Calculated properties

(101)-oriented α-cristobalite SiO2 with a single-silanol surface concentration of 4.9 × 10¹⁴ cm⁻², Fe atom (in C4FeO4; bonded to 4 C, and to O of the surface) of the adsorbed product of the step Fe(CO)5 → Fe(CO)4* + CO, at a coverage of 0.61/nm²
functional: r2SCAN on r2SCAN+rVV10 geometries
remark: the product may have lower forms
Bader effective charge of iron in the ground state: 0.80 e